Relaxed structures from a DFT study of Mo(C6H6)2 adsorbed on amorphous SiO2 with 4.1 F per nm²

They can include metastable forms and reference structures, such as a clean host or a free molecule. Learned potentials proposed many of the starting structures, and made any amorphous part.

A slab (C12F6H18MoO54Si29), relaxed in r2SCAN+rVV10 with the first 34 atoms held:
120
Lattice="12.0481 0 0 -0.1842 12.0409 0 0 0 31" pbc="T T F"
H 6.495 8.504 5
H 1.397 2.37 5.221
H 5.891 4.253 5.189
H 11.44 11.547 5.236
O 0.269 11.591 5.618
O 0.771 2.226 5.933
O 8.161 3.645 6.092
H 10.633 4.226 6.212
Si 6.606 3.958 6.436
Si 6.571 8.685 6.449
Si 0.771 0.764 6.654
O 7.192 10.182 6.744
H 2.94 4.14 6.884
Si 9.444 3.98 7.027
O 5.941 2.668 7.147
O 7.549 7.546 7.092
O 5.076 8.57 7.086
O 2.237 0.405 7.21
O 6.488 5.182 7.481
O 9.145 0.083 7.704
O 11.695 0.874 7.784
O 9.067 5.368 7.81
O 3.884 10.753 7.875
O 9.703 2.679 7.951
Si 7.654 6.183 7.968
Si 7.948 10.878 8
Si 3.326 0.06 8.346
Si 10.2 1.178 8.301
Si 4.285 9.267 8.312
O 8.806 9.659 8.647
O 2.967 8.441 8.835
O 6.863 11.426 9.101
O 5.329 9.28 9.562
O 2.308 11.819 9.685
Si 3.008 4.301 8.331
O 2.986 5.894 8.492
O 4.47 1.166 8.661
Si 5.359 2.519 8.664
O 4.383 3.754 8.984
O 1.799 3.584 9.136
O 7.287 6.468 9.51
Si 2.833 7.032 9.598
O 6.533 2.624 9.796
O 10.353 1.105 9.902
Si 9.184 9.472 10.22
O 1.402 6.813 10.335
O 11.736 3.303 10.547
O 10.668 10 10.494
O 4.12 7.048 10.6
Si 1.307 3.324 10.661
O 8.994 7.956 10.734
Si 7.109 11.494 10.708
O 9.051 3.184 10.764
Si 10.47 2.377 10.908
Si 7.641 7.089 10.947
Si 4.962 8.41 10.926
Si 7.619 2.442 10.983
Si 1.998 0.295 11.127
O 7.966 0.867 11.05
O 8.158 10.351 11.099
O 1.949 1.921 11.185
O 0.318 11.808 11.333
O 6.399 7.971 11.525
O 1.732 4.58 11.62
O 5.863 11.355 11.739
Si 1.203 6.108 11.797
Si 11.429 10.592 11.788
O 3.994 9.281 11.882
O 7.928 5.911 12.007
O 0.262 9.345 12.314
O 2.739 11.632 12.262
O 10.755 1.831 12.391
O 11.745 6.063 12.434
O 7.128 2.789 12.495
O 1.945 7.193 12.769
O 10.395 11.239 12.874
Si 3.354 10.302 12.967
H 4.155 1.954 13.322
Si 10.324 0.7 13.448
Si 1.147 8.49 13.369
Si 5.922 11.355 13.381
Si 8.517 5.736 13.485
F 9.202 4.319 13.585
H 5.253 4.17 13.732
Si 7.439 1.895 13.828
C 3.618 2.739 13.84
O 9.648 6.843 13.811
F 7.112 10.441 13.849
O 8.805 1.034 13.855
Si 11.237 6.561 13.908
O 2.27 9.522 13.896
O 4.543 10.769 13.946
O 6.273 0.794 13.965
H 1.829 1.537 14.141
C 4.241 3.99 14.073
C 2.297 2.503 14.295
O 0.049 7.853 14.394
F 7.364 5.819 14.537
F 11.225 0.855 14.728
C 3.544 5.008 14.768
C 1.591 3.523 14.978
F 11.406 5.435 14.99
H 4.027 5.96 14.963
F 7.405 2.852 15.063
C 2.218 4.777 15.216
H 0.589 3.337 15.341
H 1.696 5.544 15.776
Mo 3.529 3.153 16.082
H 5.762 1.092 16.573
H 3.459 0.232 17.006
C 5.031 1.728 17.057
H 6.37 3.428 17.223
C 3.726 1.239 17.305
C 5.378 3.049 17.43
C 2.766 2.072 17.932
H 1.762 1.705 18.108
C 4.418 3.882 18.054
C 3.113 3.393 18.307
H 4.678 4.898 18.325
H 2.374 4.034 18.772

A slab (C12F6H18MoO54Si29), relaxed in r2SCAN+rVV10 with the first 34 atoms held:
120
Lattice="12.0481 0 0 -0.1842 12.0409 0 0 0 31" pbc="T T F"
H 6.495 8.504 5
H 1.397 2.37 5.221
H 5.891 4.253 5.189
H 11.44 11.547 5.236
O 0.269 11.591 5.618
O 0.771 2.226 5.933
O 8.161 3.645 6.092
H 10.633 4.226 6.212
Si 6.606 3.958 6.436
Si 6.571 8.685 6.449
Si 0.771 0.764 6.654
O 7.192 10.182 6.744
H 2.94 4.14 6.884
Si 9.444 3.98 7.027
O 5.941 2.668 7.147
O 7.549 7.546 7.092
O 5.076 8.57 7.086
O 2.237 0.405 7.21
O 6.488 5.182 7.481
O 9.145 0.083 7.704
O 11.695 0.874 7.784
O 9.067 5.368 7.81
O 3.884 10.753 7.875
O 9.703 2.679 7.951
Si 7.654 6.183 7.968
Si 7.948 10.878 8
Si 3.326 0.06 8.346
Si 10.2 1.178 8.301
Si 4.285 9.267 8.312
O 8.806 9.659 8.647
O 2.967 8.441 8.835
O 6.863 11.426 9.101
O 5.329 9.28 9.562
O 2.308 11.819 9.685
Si 3.01 4.297 8.328
O 3.008 5.893 8.461
O 4.472 1.163 8.658
Si 5.357 2.516 8.66
O 4.378 3.747 8.987
O 1.796 3.596 9.143
O 7.31 6.459 9.518
Si 2.851 7.022 9.572
O 6.538 2.628 9.777
O 10.343 1.097 9.903
Si 9.187 9.483 10.222
O 1.406 6.799 10.28
O 10.666 10.025 10.498
O 11.736 3.276 10.556
O 4.134 7.029 10.578
Si 1.307 3.311 10.664
O 9.008 7.967 10.739
Si 7.1 11.494 10.708
O 9.045 3.181 10.762
Si 10.457 2.366 10.915
Si 4.97 8.394 10.919
Si 7.606 2.449 10.977
Si 7.665 7.085 10.955
Si 2.008 0.288 11.137
O 7.944 0.873 11.058
O 8.155 10.356 11.098
O 1.969 1.921 11.197
O 0.32 11.819 11.358
O 6.407 7.953 11.521
O 1.707 4.579 11.627
Si 1.175 6.117 11.737
O 5.847 11.338 11.725
Si 11.413 10.613 11.804
O 3.988 9.245 11.874
O 7.986 5.923 12.025
O 2.752 11.599 12.247
O 11.701 6.11 12.329
O 0.228 9.355 12.341
O 10.722 1.831 12.408
O 7.084 2.823 12.469
O 1.92 7.177 12.731
O 10.361 11.258 12.877
Si 3.356 10.271 12.96
Si 1.131 8.475 13.359
Si 5.896 11.371 13.367
Si 10.247 0.71 13.458
Si 8.531 5.668 13.507
F 9.178 4.23 13.578
O 8.721 1.058 13.83
Si 7.353 1.922 13.805
O 6.178 0.83 13.913
H 1.02 2.607 13.949
Si 11.292 6.487 13.87
O 9.696 6.705 13.926
O 2.267 9.491 13.885
F 7.127 10.519 13.853
O 4.552 10.716 13.937
H 2.632 4.493 14.304
O 0.055 7.801 14.383
C 1.928 2.446 14.521
F 7.357 5.759 14.533
C 2.836 3.516 14.729
F 11.091 0.859 14.775
F 11.682 5.279 14.798
H 1.486 0.363 14.964
C 2.192 1.176 15.097
F 7.291 2.866 15.051
C 3.999 3.32 15.517
H 4.685 4.142 15.687
C 3.353 0.981 15.887
C 4.252 2.054 16.102
H 3.542 0.014 16.339
H 5.134 1.909 16.715
H 11.282 3.527 16.731
Mo 2.178 2.72 16.751
H 0.8 5.422 17.175
C 0.093 3.38 17.375
C 0.984 4.453 17.622
H 11.719 1.282 17.735
C 0.342 2.107 17.944
C 2.124 4.253 18.44
H 2.81 5.071 18.622
C 1.481 1.907 18.762
C 2.372 2.981 19.011
H 1.679 0.931 19.188
H 3.25 2.825 19.625
